First-principles data

At the r²SCAN+rVV10 level, RbEuS2 (space group R-3m) (remark: the magnetic order is undecided) shows a net magnetic moment μ of 1.50 μB/atom.

According to rev-vdW-DF2, Au3PSe (space group R3m, no. 160) has a net magnetic moment μ of 0.00 μB/atom.

At the DFT (r2SCAN) level, CrO2(OH) (space group P1, no. 1) shows a net magnetic moment μ of 0.00 μB/atom.

At the r²SCAN+rVV10 level, TlMgCl3 (space group Cmcm) shows a net magnetic moment μ of 0.00 μB/atom.

At the DFT-PBE level, Mg5Be2B12 (space group P2/m, no. 10) shows a net magnetic moment μ of 0.00 μB/atom.

At the DFT (r2SCAN) level, La3Au3Bi4 (space group I-43d, no. 220) shows a net magnetic moment μ of 0.00 μB/atom.

According to DFT-PBE, Rh2PtAl4 (space group P4/mmm, no. 123) has a net magnetic moment μ of 0.00 μB/atom.

At the DFT-PBE level, GaTeCl (space group Pnnm, no. 58) shows a net magnetic moment μ of 0.00 μB/atom.